First-principles data

Calculations on Cs$_2$NiBrCl$_5$ [I4mm, No. 107] ((001) biaxial strain, ε = +1.2%) with DFT (r2SCAN) yield a theoretical energy gap of 0.67 eV.

Calculations on Hf$_3$B$_2$N [P$\bar{3}$m1, No. 164] (-2.4% strain applied along the [0001] axis) with PET-OMat-S (machine-learned potential) yield an energy relative to the unstrained structure of 5.402 meV per atom and a uniaxial stress (tension positive) of -5.502 GPa.

With rVV10, we obtain for MnNb$_2$S$_4$Se$_2$ [P3m1, No. 156] (moments aligned ferromagnetically) an electronic DOS in a window of about ±0.4 eV centered on the Fermi energy of 0.626 states/eV per atom, an electron spin polarization in an energy window around E$_F$ of -14.34 % and a largest local magnetic moment (spin contribution) of 2.554 μB.

Calculations on In$_5$GaP$_3$Sb$_3$ [P3m1, No. 156] (+2.4% strain applied along the [0001] axis) with DFT (PBEsol) yield a volume of 29.2 Å³/atom.

With rVV10, we obtain for C$_{32}$H$_{22}$Br$_2$O$_2$ [P$\bar{1}$, No. 2] (at a pressure of 2 GPa) (remark: doubtful: two programs disagree under rVV10) an electron effective mass m* of 4.40 m0.

Calculations on Ga$_6$AlN$_2$As$_5$ [Cm, No. 8] (-1.2% strain applied along the [010] axis) with hybrid DFT (HSE06) yield a theoretical energy gap of 0.78 eV.

Calculations on Ti$_5$In$_4$Ga [P4/mmm, No. 123] with DFT (PBEsol) yield a volume of 17.7 Å³/atom.

With DFT (r2SCAN), we obtain for Pd$_2$AgSn [P4/mmm, No. 123] (remark: doubtful: it relaxed to a cell whose proportions differ from the given one's by over 8%) a ΔH$_f$ of -0.33 eV/atom.

With PET-OMat-S (machine-learned potential), we obtain for Zr$_4$MnCu [P4/mmm, No. 123] a Hill shear modulus of 26.49 GPa, a Young's modulus (Voigt–Reuss–Hill average) of 73.35 GPa, an elastic modulus C$_{11}$ of 175.4 GPa, an elastic modulus C$_{12}$ of 69.01 GPa, an elastic modulus C$_{13}$ of 80.06 GPa and an elastic modulus C$_{33}$ of 143.6 GPa.

Calculations on HfSiO$_4$ [F$\bar{4}$3m, No. 216] (+1.2% strain applied along the [110] axis) with DFT (PBEsol) yield an energy relative to the unstrained structure of 0.622 meV per atom and a uniaxial stress (tension positive) of 0.780 GPa.

With DFT (LDA), we obtain for FePd$_4$In$_5$ [P4/mmm, No. 123] an electronic DOS in a window of about ±0.2 eV centered on the Fermi energy of 0.604 states/eV per atom, an electron spin polarization in an energy window around E$_F$ of -40.60 % and a largest local magnetic moment (spin contribution) of 1.907 μB.

Calculations on Nb$_2$MoAl [Pm$\bar{3}$m, No. 221] with hybrid DFT (HSE06) (remark: doubtful: it includes the strain energy of another functional's geometry) yield an energy per atom referenced to the Fm$\bar{3}$m atomic arrangement of -52.45 meV per atom.

Calculations on ZnRhTe [F-43m] with LDA+SOC yield a theoretical energy gap of 0.00 eV.

Calculations on La$_2$CoGa$_8$ [P4/mmm, No. 123] with MS2 yield an electronic DOS in a window of about ±0.4 eV centered on the Fermi energy of 0.400 states/eV per atom.

With MGGAC, we obtain for HgInTeI [P3m1, No. 156] ((0001) biaxial strain, ε = +1.6%) a theoretical minimum direct band gap of 1.461 eV.

Calculations on γ-Ti$_3$O$_5$ (-3.6% strain applied along the [100] axis) with PET-MAD-S 1.6 (machine-learned potential) yield an energy relative to the unstrained structure of 5.369 meV per atom and a uniaxial stress (tension positive) of -4.417 GPa.

With DFT (PBEsol), we obtain for Co$_6$PdGe$_4$ [P3m1, No. 156] an elastic modulus C$_{13}$ of 129.9 GPa, an elastic modulus C$_{33}$ of 196.1 GPa, an elastic modulus C$_{44}$ of 42.23 GPa, a largest local magnetic moment (spin contribution) of 1.317 μB, a polycrystalline Poisson's ratio ν (Hill average) of 0.380 and a polycrystalline longitudinal elastic wave velocity v$_l$ of 5.136 km/s.

With rev-vdW-DF2, we obtain for Ba$_2$MgCd$_4$Al$_3$ [P$\bar{4}$m2, No. 115] a theoretical energy gap of 0.00 eV.

With hybrid DFT (HSE06), we obtain for SrMnNiGe$_2$ [C2, No. 5] a theoretical energy gap of 0.00 eV.

With hybrid DFT (HSE06), we obtain for Ga2S3 [Cm] a theoretical minimum direct band gap of 2.631 eV. Experimentally, Ga2S3 (Cc) has a band gap of 3.2 eV.

With DFT (PBEsol), we obtain for MgCoIr$_2$B [P4/mmm, No. 123] a theoretical energy gap of 0.00 eV.

Calculations on Ni$_2$AgPb [P4/mmm, No. 123] with hybrid DFT (HSE06) (remark: doubtful: it includes the strain energy of another functional's geometry) yield an energy relative to the I4/mmm phase of 42.65 meV per atom.

Calculations on Sn$_2$Ge$_3$Se$_2$Te$_3$ [C2/m, No. 12] with PET-OMAD-S (machine-learned potential) (remark: without LO-TO splitting) yield a top zone-centre optical mode of 151 cm^-1.

Calculations on In$_2$AsSb$_2$P$_5$ [I$\bar{4}$m2, No. 119] with DFT (r2SCAN) yield a ΔH$_f$ of 0.16 eV/atom.

Calculations on CoAu$_4$Cu$_3$ [Pmmm, No. 47] with DFT (PBEsol) yield a volume of 14.1 Å³/atom.

With SevenNet-0 (machine-learned potential), we obtain for Y$_2$Cu$_2$Ga [Cmmm, No. 65] a frequency of the lowest Γ-point optical mode (negative values denote imaginary frequencies) of 74.81 cm^-1.

With hybrid DFT (HSE06), we obtain for ZnPtF6 [R-3] a theoretical energy gap of 4.32 eV.

Calculations on Zr$_4$Co$_2$NiZn [R$\bar{3}$m, No. 166] with mBEEF yield an electronic DOS in a window of about ±0.2 eV centered on the Fermi energy of 0.978 states/eV per atom.

With DFT (r2SCAN), we obtain for TiTaFePt [F$\bar{4}$3m, No. 216] a theoretical energy gap of 0.00 eV.

Calculations on LaScPd2InGa [Cm] with SevenNet-0 (machine-learned potential) yield an energy per atom referenced to the P2/m atomic arrangement of -1.159 meV per atom.

Calculations on NpRh$_2$Si$_2$ [I4/mmm, No. 139] with hybrid DFT (HSE06) yield a theoretical energy gap of 0.00 eV.

With HSEsol, we obtain for Sc$_2$InS [R$\bar{3}$m, No. 166] a volume of 20.2 Å³/atom.